Within r2SCAN+U, TiNiBi2O6 (space group No. 146) is found to have an electrons per atom (filled shells, Bi 6s) of 1.8, a band centre from the valence band top (filled shells, Bi 6s) of -8.33 eV, an electrons per atom (filled shells, Bi 6p) of 1.3, a band centre from the valence band top (filled shells, Bi 6p) of -3.82 eV, an electrons per atom (filled shells, Ni 3d) of 8.2 and a band centre from the valence band top (filled shells, Ni 3d) of -2.69 eV.

SnTiCu2 (space group No. 194) was studied in DFT-r2SCAN, where its electrons per atom (filled shells, Cu 3d) equals 9.7, its band centre from the Fermi level (filled shells, Cu 3d) equals -4.12 eV, its electrons per atom (filled shells, Ti 3d) equals 3.0, its band centre from the Fermi level (filled shells, Ti 3d) equals -2.13 eV, its electrons per atom (filled shells, Sn 5s) equals 1.4 and its band centre from the Fermi level (filled shells, Sn 5s) equals -8.78 eV.